Crystal  Symmetry  System  Functional  Remark  Result
pseudomorphic Co/Ag(100)  -  3 ML  r2SCAN+rVV10  -  work function 4.05 eV; shortest distance from the first layer to substrate Ag 2.70 Å; Bader charge per atom of the first layer 0.10 e; magnitude of the top layer's Hirshfeld spin moment per atom 1.97 μB; top layer's d-band centre relative to the Fermi level -1.60 eV
tetragonal NbAs  I4₁md  isolated [100] wire in vacuum, 0.81 nm in diameter,, 10 atoms per unit cell, composition Nb₅As₅  RPBE on rescaled r2SCAN geometries  this method missed its lab check on elements' work functions  work function 4.02 eV
atomic N adlayer on Ir(211)  -  slab area 1.09 × 10⁻¹⁴ cm² per cell  rev-vdW-DF2  the surface itself rearranges  work function (11.0 per nm²) 6.16 eV; mean Bader charge per adsorbate (11.0 per nm²) -0.67 e; work function (13.7 per nm²) 6.02 eV; mean Bader charge per adsorbate (13.7 per nm²) -0.70 e; work function (16.4 per nm²) 6.06 eV; mean Bader charge per adsorbate (16.4 per nm²) -0.74 e
cubic AlRu  Pm3̄m  unsupported (111) film with a thickness of 0.78 nm, made, 9 atomic layers thick, Al-terminated top and bottom, top side covered with 6.5 ordered Cl adatoms per nm²  DFT-r2SCAN  this method missed its lab check on elements' work functions  work function (mean of the top and bottom faces) 4.85 eV
atomic Al adlayer on Ru(101̄1)  -  slab area 0.93 × 10⁻¹⁴ cm² per cell  rev-vdW-DF2  -  work function (9.7 per nm²) 4.38 eV; mean Bader charge per adsorbate (9.7 per nm²) 0.98 e; work function (11.9 per nm²) 4.46 eV; mean Bader charge per adsorbate (11.9 per nm²) 0.92 e; work function (15.1 per nm²) 4.44 eV; mean Bader charge per adsorbate (15.1 per nm²) 0.88 e
ZrN  Fm-3m  free-standing 0.78 nm diameter [100] nanowire, 18 atoms per repeat, as Zr9N9  PBEsol on rescaled r2SCAN geometries  this method missed its lab check on elements' work functions  work function 2.15 eV
an adlayer of hfac on Cu(111)  -  1.41 nm² cell, hfac: hexafluoroacetylacetonate  rev-vdW-DF2  -  work function (3.5 per nm²) 5.89 eV; mean Bader charge per adsorbate (3.5 per nm²) -0.75 e
Al3Sc  Pm-3m  free-standing 0.71 nm thick (111) film, 3 atomic layers, with 3.5 N atoms/nm² adsorbed in an ordered layer on the top face  RPBE on rescaled r2SCAN geometries  this method missed its lab check on elements' work functions  work function (mean of the top and bottom faces) 4.33 eV
cubic Mo  Im3̄m  isolated [110] wire in vacuum, 0.6 nm in diameter,, periodic cell containing 8 atoms  PBEsol on rescaled r2SCAN geometries  this method missed its lab check on elements' work functions  work function 4.03 eV
NH/Pt(111)  -  slab area 1.29 × 10⁻¹⁴ cm² per cell  rev-vdW-DF2  the surface itself rearranges  work function (9.3 per nm²) 3.17 eV; mean Bader charge per adsorbate (9.3 per nm²) -0.48 e; work function (11.7 per nm²) 3.14 eV; mean Bader charge per adsorbate (11.7 per nm²) -0.49 e
pseudomorphic Ta/W(100)  -  2 ML  r2SCAN+rVV10  the slab's magnetism may be an artefact  work function 4.28 eV; shortest distance from the first layer to substrate W 2.77 Å; Bader charge per atom of the first layer 0.42 e; magnitude of the top layer's Hirshfeld spin moment per atom 0.01 μB; top layer's d-band centre relative to the Fermi level 0.65 eV
S-covered Ni(111) at a coverage of 6.4 S atoms/nm², starting from the clean surface  -  periodic surface cell, 0.62 nm² in area  RPBE//r2SCAN+rVV10  its electronic state is in doubt; r2SCAN+rVV10 missed its lab check on level shifts  work function 5.25 eV; change in work function from the unmodified surface 0.33 eV